Computed values

Q: What does LDA give for Au at the Mg position (Au_{Mg}) (site 2 of 2) in WZnMg2O6 (space group R3) (1 in 8) (remark: doubtful: it includes the strain energy of another functional's geometry)?
A: The energy of substitution is 7.91 eV.

Task: estimate the r2SCAN+rVV10 result for Ni4Fe3Mn (space group P2/m).
Answer: DOS near E_F (about ±0.4 eV) 0.593 states/eV per atom, spin polarisation of the electronic states near the Fermi level -51.73 % and maximum local spin moment 3.613 μB

Task: estimate the r2SCAN+rVV10 result for Cd at the Al position (Cd_{Al}) in AlNbO4 (aluminium niobate) (space group I4_1md) (1 in 6).
Answer: net spin magnetization integrated over the cell 1 μB and maximum local spin moment 0.708 μB

Q: What does vdW-DF-cx give for Pb2Ru2YLaSi2 (space group P-1) (remark: doubtful: it includes the strain energy of another functional's geometry)?
A: The mixing energy relative to LaRuPbSi and YRuPbSi in the P21/m structure is 6.843 meV per atom.

Task: estimate the HISS result for a neutral O vacancy in GdNi2O4 (space group I41/a) (28-atom cell).
Answer: net spin magnetization integrated over the cell 30 μB and maximum local spin moment 6.941 μB

Task: estimate the r²SCAN result for the (110) surface of MnAuCuAl (space group F-43m) (6.5 Å film).
Answer: magnetization M 1.05 μB per atom

Q: What does LDA give for a slab cut parallel to the (001) plane of SnZrMg (about 8 Å thick (on the ordered crystal's own axes))?
A: The calculated E_gap is 0.00 eV.

Task: estimate the GGA-PBEsol result for F substituting for O (site 1 of 7) in ThTa2O7 (space group C2/m) (1 in 28).
Answer: calculated maximum bandgap in the neighbourhood of the Fermi energy 2.822 eV and calculated E_LUMO − E_HOMO 0.000 eV

Q: What does GGA-PBEsol give for ordered In0.75Ga0.25As0.5P0.5 (space group Pmm2)?
A: The average volume per atom is 25.4 Å³/atom.

Task: estimate the HSE result for a neutral Mg vacancy (site 1 of 2) in Mg4Ta3TiN8 (space group R-3m) (32-atom cell, from the pure elements) (remark: doubtful: it includes the strain energy of another functional's geometry).
Answer: ΔE_f 1.68 eV

Task: estimate the r2SCAN+SOC result for the (001) face of AlAu2 (space group Pnma) (8.9 Å film) (remark: doubtful).
Answer: DOS near E_F (about ±0.2 eV) 0.389 states/eV per atom

Task: estimate the HISS result for Pb at the Ti position (Pb_{Ti}) in D019 InTi3 (space group P6_3/mmc) (1 in 18) (remark: doubtful: the average over energy may be far from the value at the Fermi level itself, and can even change the other way).
Answer: DOS near E_F (about ±0.4 eV) 0.648 states/eV per atom

Q: What does r²SCAN give for the (101) face of Sn2Rh (space group I4/mcm) (4.2 Å film)?
A: The WF is 4.62 eV.

Q: What does HSE give for the (110) face of CoMoNb2 (space group Fm-3m) (6.6 Å film) (remark: doubtful)?
A: The WF is 4.52 eV.

Q: What does r2SCAN+SOC give for Ba2CuN2 (space group I4/mmm)?
A: The DOS near E_F (about ±0.4 eV) is 0.583 states/eV per atom.

Q: What does PET-MAD-S 1.6 (machine-learned potential) give for InZnPd2Pt4Mg8 (space group P2/m)?
A: The K_0 is 91 GPa.

Q: What does HSE give for In at the Zn position (In_{Zn}) (next to 1 Se and 3 Te) in ordered Hg0.25Zn0.75Se0.25Te0.75 (space group Amm2) (1 in 12)?
A: The calculated maximum bandgap in the neighbourhood of the Fermi energy is 0.647 eV and the calculated E_LUMO − E_HOMO is 0.000 eV.

Task: estimate the r2SCAN+SOC result for HgPd (space group P2_13) (remark: doubtful: it includes the strain energy of another functional's geometry).
Answer: formation enthalpy -0.20 eV per atom
In experiments on HgPd (P4/mmm), the formation enthalpy is -11.3 kcal/mol.

Task: estimate the AM05 result for a slab cut parallel to the (101) plane of CoFe4Si (about 11 Å thick (on the ordered crystal's own axes), with Ni for the outermost Fe).
Answer: DOS near E_F (about ±0.2 eV) 0.914 states/eV per atom, spin polarisation of the electronic states near the Fermi level -39.21 % and maximum local spin moment 2.634 μB

Task: estimate the BEEF-vdW result for the (001) face of Sn2Lu (space group Cmcm) (10.6 Å film) (remark: doubtful: it includes the strain energy of another functional's geometry).
Answer: E_surf 0.88 J/m^2

Q: What does PET-OMat-S (machine-learned potential) give for ordered K0.75Rb0.25LiTe (space group I4mm)?
A: The formation enthalpy is -1.08 eV per atom.

Q: What does WC give for the (111) face of GaTi3 (space group Pm-3m) (11.5 Å film)?
A: The calculated E_gap is 0.00 eV.

Task: estimate the GGA-PBEsol result for the (101) face of Al4CuRu (space group P4/mmm) (13.4 Å film).
Answer: calculated E_gap 0.00 eV

Task: estimate the EAM (force field) result for the (100) surface of MoCo2Pt (space group I-4m2) (7.3 Å film).
Answer: E_surf 2.26 J/m^2

Q: What does PBEsol+U give for Mg at the Li position (Mg_{Li}) in LiMnO2 (lithium manganese(III) oxide) (space group Fddd) (1 in 8)?
A: The net spin magnetization integrated over the cell is 1 μB and the maximum local spin moment is 4.549 μB.

Q: What does TASK give for diamond (carbon)?
A: The median of the energy distribution of optical transitions is 12.25 eV.

Q: What does LDA give for neutral Te on the Pb site (Te_{Pb}) (site 7 of 7) in Pb7Se3Te4 (space group Cm) (42-atom cell) (remark: doubtful: the moment doesn't fit the electron count, so bands are partly filled on this k-mesh)?
A: The calculated maximum bandgap in the neighbourhood of the Fermi energy is 0.205 eV and the calculated E_LUMO − E_HOMO is 0.000 eV.

Task: estimate the HSE12 result for Sr at the K position (Sr_{K}) in K2H2FeOF5 (space group C2/c) (1 in 8).
Answer: calculated maximum bandgap in the neighbourhood of the Fermi energy 4.592 eV, calculated E_LUMO − E_HOMO 0.067 eV, net spin magnetization integrated over the cell 19 μB and maximum local spin moment 4.293 μB

Task: estimate the GGA-PBEsol result for neutral interstitial O (O_{i}) in B1 tantalum monocarbide (32-atom cell).
Answer: DOS near E_F (about ±0.4 eV) 0.295 states/eV per atom

Task: estimate the GGA-PBEsol result for Cr at the Sb position (Cr_{Sb}) (3-fold site) in Sb2AsS2 (space group C2/m) (1 in 12).
Answer: net spin magnetization integrated over the cell 3 μB and maximum local spin moment 3.466 μB

Task: estimate the LDA+U result for a neutral F vacancy defect (Vac_{F}) (site 3 of 4) in TiInTlF6 (space group Cm) (36-atom cell).
Answer: net spin magnetization integrated over the cell 1 μB and maximum local spin moment 0.886 μB

Task: estimate the TM result for the (001) surface of ScSeS (space group C2/m) (20.2 Å film).
Answer: electron affinity (EA) 4.46 eV